r²SCAN with HSE06 band edges gives a Mn interstitial defect ($\mathrm{Mn_{i}}$) in alpha-AlF$_{3}$ (R$\bar{3}$c, no. 167) (remark: a lower state may be missing; an unsure finite-size correction) a zero-phonon line for hole capture in charge state +1 of 7.72 eV, a relaxation energy for hole capture in charge state +1 of 1.58 eV, an average phonon energy ⟨ħω⟩ for hole trapping at a defect of charge +1 of 61 meV, a Huang–Rhys factor (lower bound) for hole capture in the +1 charge state of 25.6, a classical NMP hole-capture barrier (initial charge state +1) of 6.00 eV and a full width at half maximum of the emission band at 300 K for hole capture at charge +1 of 0.80 eV.
r²SCAN on r²SCAN+rVV10 geometries gives the adsorbed product of the step O-Ti(OMe)3* + H2O → O-Ti(OH)(OMe)2* + MeOH (earlier: Ti(OMe)4 monomer binds at O-H and loses OMe as MeOH) on anatase TiO$_{2}$(001) hydroxylated to 4.7 terminal OH groups/nm² (adsorption density 0.78 nm⁻²) (remark: the real surface's full reconstruction is left out; the product may have lower forms) a vacuum-level shift upon adsorption (vs. the adsorbate-free surface) of -0.64 eV.
r2SCAN gives diffusion of the pair of substitutional As and a vacancy on Si sites along the Σ9 (221)[1-10] symmetric tilt grain boundary in diamond-cubic Si (with charge 0) (remark: not checked against measurements) a segregation energy relative to the same defect in bulk Si (negative = favorable) of -0.52 eV.
PBEsol on HSE06 geometries predicts that W on Hf's site next to a vacancy of Hf in monoclinic HfO2 (P21/c) (charge -3, spin 1/2, about C1 symmetry, nucleus: O with 1 W at 1.85 Å and 1 Hf at 2.01 Å, 1.85 Å from the atom with the most spin) has an isotropic hyperfine parameter a for ¹⁷O of 3.73 MHz, a ¹⁷O anisotropic hfi parameter (A∥ − a)/2 of -11.3 MHz and a N↑ − N↓ in the atom's Voronoi cell of 0.087 electrons.